| crystal | method | remark | activation energy from the adsorbed reactant [eV] | TS energy vs. gas-phase reactant [eV] |
|---|---|---|---|---|
| reaction AlCpCl2* → AlCpCl* + Cl* on Al-terminated Al3Ti(110) | optB88-vdW//rev-vdW-DF2 | the same calculation in rev-vdW-DF2 missed its lab check; the top lies below the separated reactants or products | 0.17 | -2.01 |